HoAu2Si2 in I4/mmm, tetragonal was studied in r2SCAN meta-GGA, where its density of states at the Fermi energy including spin-orbit interaction equals 0.23 per eV per atom.

Within r2SCAN meta-GGA, MgPd12Pt3 in P4/mmm, tetragonal is found to have an absolute local spin moment on Pd including SOC of 0.15 Bohr magnetons, an absolute local spin moment on Pt including SOC of 0.15 Bohr magnetons and a net μ_spin (SOC) of 2.10 μB per formula unit.